formula & case & functional & remark & avg. NN bond length at the Mg atom [Å] & displacement of the Mg atom from its ideal lattice site [Å] & mean radius R$_1$ of the replaced atom's first coordination shell in the dopant-free host [Å] \\
\hline
AlSb (F-43m) with Mg on 1.56% of the Al sites (2.7×10²⁰ cm⁻³) & periodic array of neutral dopants, at the undoped r2SCAN+rVV10 lattice, site symmetry -43m & DFT (r2SCAN) & not checked against measurements & 2.743 & 0.00 & 2.667 \\